Simulation summary

- La2Co4Sb3As [#38]: r2SCAN+rVV10 E_f -0.58 eV/atom
- Ti5Mo [#65]: DFT (PBEsol) E_f -0.03 eV/atom
- Pd2Cu3 [#12]: MACE-MPA-0 (machine-learned potential) E_f -0.11 eV/atom
- Ba2CaZnC4O12 [#6]: DFT (PBEsol) E_f -2.11 eV/atom